First-principles data

rev-vdW-DF2 gives the band of the bend of SiH bonded to three C (mixed with the motion of the slab's own bonds; skeletal bend at C bonded to four Si; the 2nd highest in wavenumber of 3 such; 8 modes per cell) at the reacting site after the step SiH4(g) → SiH3* + H* (at two bonded surface atoms (bare Si and bare C)) on otherwise H-terminated 4H-SiC(11-20) (cell covering 1.1 square nanometres) (remark: the product may have lower forms; less sure, as it couples to atoms that were held) a harmonic wavenumber (intensity-weighted mean) of 786 cm-1.
HISS + one-dimensional multiphonon theory with HSE06 coupling predicts that Re on Si's site in zinc-blende SiGe (F-43m) (an ordered alloy, net spin 2 μB at charge +1 and 1 μB at charge 0) (remark: other routes probably dominate; depends on where the coupling is taken; such values missed their lab check badly, and real capture can be far faster) has a direct multiphonon capture cross-section at 300 K (hole capture at charge 0) of 6.3e-21 cm².
DFT-HSE06 predicts that one extra H2O molecule (intact or dissociated into two OH groups) in amorphous In-Ga-Zn-O (In:Ga:Zn = 3:1:2) (Fermi level at the conduction band minimum, against water vapour) (remark: a learned potential made the glass; not checked against measurements, and a related check on crystals missed; without dispersion) has a standard deviation over sites beside voids of the formation energy (charge 0, as two hydroxyls) of 0.46 eV and a standard deviation over sites beside voids of the formation energy (charge 0, as a whole molecule) of 0.23 eV.
DFT-r2SCAN predicts that fluorine substituting for oxygen in amorphous InGaZnO4 generated with a cooling rate of 3 K/ps (where the removed O had bonds to Ga (1.90 Å), Zn (1.92 and 2.01 Å) and In (2.30 Å)) (remark: a learned potential made the glass; not checked against measurements; one site in one model; a lower form of another sort isn't counted) has a transition level below conduction band (+1/-1) of -1.28 eV.
r2SCAN+rVV10 predicts that the reaction OH(surface) + 1/2 F2(g) → F(surface) + 1/2 O2(g) + 1/2 H2(g) on β-Si3N4(0001) with 6.0 OH and 6.0 NH per nm², after replacing 0.7 OH per nm² by F (1.50 nm² cell) (remark: not checked against measurements; the starting surface has a lower form) has a mean reaction energy (from zero up to this coverage) of -0.68 eV.
r2SCAN molecular dynamics gives a recoiling Si atom in Si (Fd-3m) (bonded to 4 Si, 144-atom cell at 0 K, kicked along [0.33 0.32 1], 30° from pointing at a bonded neighbour, on a line that passes 1.2 Å from the Si atom 2.0 Å ahead) (remark: not checked against measurements; may be too low, as the damage wasn't relaxed; from the kinematics of one head-on collision with a free atom) a minimum H ion energy to give the threshold recoil (for any lasting damage) of 177 eV, a minimum He ion energy to give the threshold recoil (for any lasting damage) of 54.3 eV, a minimum B ion energy to give the threshold recoil (for any lasting damage) of 29.5 eV, a minimum F ion energy to give the threshold recoil (for any lasting damage) of 24.6 eV, a minimum Ar ion energy to give the threshold recoil (for any lasting damage) of 24.4 eV and a minimum As ion energy to give the threshold recoil (for any lasting damage) of 29.9 eV.
transition-state theory on ωB97M-V//r2SCAN+rVV10 predicts that the reaction OH* + BuSH → SBu* + H2O (BuSH = butanethiol) on amorphous WO3 with 4.1 OH per nm² (a model of tungsten's native oxide) (1.46 nm² cell, gas at 10 Pa) (remark: r2SCAN+rVV10 missed its lab check on sticking probabilities; an upper limit; from a constrained structure, not a true saddle; one patch of a glass that a learned potential made; with estimated vibrations) has a log10 of the net rate per site in s⁻¹, ignoring competing reactions (150 °C) of -11.4, a log10 of the net rate per site in s⁻¹, ignoring competing reactions (250 °C) of -9.3, a log10 of the net rate per site in s⁻¹, ignoring competing reactions (350 °C) of -7.8 and a log10 of the net rate per site in s⁻¹, ignoring competing reactions (450 °C) of -6.7.
DFT-r2SCAN gives an O atom (bonded to 1 Ga and 2 Zn at 1.83 to 1.97 Å) in a-GaZnO (Ga:Zn = 1:2) (no defects, quench #1) (remark: such values missed their lab check; a learned potential made the glass) a quadrupole coupling C_Q of ¹⁷O of 3.77 MHz and a field-gradient asymmetry η of 0.65.